Simulation summary

Q: What does r2SCAN give for the (110) face of BMgP3Si (Cc) (remark: may be polar)?
A: The surface energy γ is 0.91 J/m2.

Q: What does r2SCAN+rVV10 give for the (123) face of Ag2HgSnTe4 (I-4)?
A: The surface energy γ is 0.42 J/m2.

Q: What does r2SCAN give for the (10-14) face of BaIn2KNb4O12 (R-3m)?
A: The surface energy γ is 0.78 J/m2.

Q: What does r2SCAN give for the (10-10) face of Ag4AuSr (P-6m2)?
A: The surface energy γ is 0.83 J/m2.

Task: estimate the r2SCAN result for the (0001) surface of KYTe2 (R-3m).
Answer: surface energy γ 0.42 J/m2

Task: estimate the r2SCAN result for the (10-17) face of Pb2SSe (R-3m).
Answer: surface energy γ 0.30 J/m2

Q: What does r2SCAN+rVV10 give for the (100) face of AlAs2GaSi2 (Pmn21)?
A: The surface energy γ is 1.18 J/m2.

Task: estimate the r2SCAN+rVV10 result for the (01-12) face of Ca2O9Sr6Y (R-3).
Answer: surface energy γ 0.86 J/m2

Task: estimate the r2SCAN+rVV10 result for the (01-15) face of Cl6SnTi (R3).
Answer: surface energy γ 0.28 J/m2

Q: What does r2SCAN give for the (111) face of Mn5Pt7 (Pmmm)?
A: The surface energy γ is 1.90 J/m2.

Q: What does r2SCAN give for the (114) face of As2CsZn2 (I4/mmm)?
A: The surface energy γ is 0.42 J/m2.

Q: What does r2SCAN+rVV10 give for the (011) face of CsCuScTe3 (Cmcm)?
A: The surface energy γ is 0.43 J/m2.

Q: What does PBEsol give for the (111) face of MoSiTc2 (P4/mmm)?
A: The surface energy γ is 2.74 J/m2.

Q: What does r2SCAN give for the (0001) face of GeYZn (P63/mmc)?
A: The surface energy γ is 1.52 J/m2.

Q: What does r2SCAN give for the (10-11) surface of YAlTeO6 (P312) (remark: may be polar)?
A: The surface energy γ is 1.53 J/m2.

Task: estimate the r2SCAN result for the (101) surface of MnFeNi2B4 (Pm).
Answer: surface energy γ 2.22 J/m2

Q: What does r2SCAN+rVV10 give for the (01-11) face of Li3Sb2Y (P-3m1)?
A: The surface energy γ is 0.67 J/m2.

Q: What does r2SCAN give for the (001) face of Ge3Os4Re4Si10 (C2/c) (remark: may be polar)?
A: The surface energy γ is 2.00 J/m2.

Task: estimate the r2SCAN result for the (110) face of B12Ti (Fm-3m).
Answer: surface energy γ 2.25 J/m2

Q: What does r2SCAN give for the (111) face of CSiTc2Th (Cmcm)?
A: The surface energy γ is 2.14 J/m2.

Task: estimate the r2SCAN result for the (111) face of AlCuGaNb (Pmmm).
Answer: surface energy γ 1.89 J/m2

Task: estimate the r2SCAN result for the (100) surface of Na9Sr(CN2)5(N3) (P4/mmm).
Answer: surface energy γ 0.56 J/m2

Q: What does r2SCAN give for the (117) face of orthorhombic BIT (Aea2)?
A: The surface energy γ is 0.92 J/m2.

Q: What does r2SCAN give for the (11-26) face of Al6CoIr (P-6m2) (non-spin-polarized)?
A: The surface energy γ is 1.49 J/m2.

Q: What does r2SCAN give for the (101) face of GeMg6Sb (P4/nmm)?
A: The surface energy γ is 0.70 J/m2.

Task: estimate the r2SCAN result for the (010) face of Pd3Zn2 (Cmmm).
Answer: surface energy γ 1.46 J/m2

Task: estimate the r2SCAN result for the (101) face of InNb2O6 (P42/mnm).
Answer: surface energy γ 0.54 J/m2

Q: What does r2SCAN give for the (112) face of BiPd6Zn (P4/mmm)?
A: The surface energy γ is 1.16 J/m2.

Q: What does r2SCAN give for the (211) face of CaIrRh (P4122)?
A: The surface energy γ is 1.70 J/m2.

Q: What does r2SCAN give for the (10-10) face of ReSi2W (P-6m2)?
A: The surface energy γ is 2.72 J/m2.

Task: estimate the r2SCAN+rVV10 result for the (130) surface of Hg4SiSe6 (C222).
Answer: surface energy γ 0.33 J/m2

Q: What does PBEsol give for the (0001) face of Ga3Pt2 (P63/mmc)?
A: The surface energy γ is 1.01 J/m2.